Task: estimate the DFT (r2SCAN) result for K2Pt(CO3)2 (C2/m).
Answer: convex hull distance ΔE_hull 22 meV per atom, cohesive energy (E_coh) 5.12 eV atom⁻¹, density 4.17 g/cc and ΔEf with SOC -1.514 eV atom⁻¹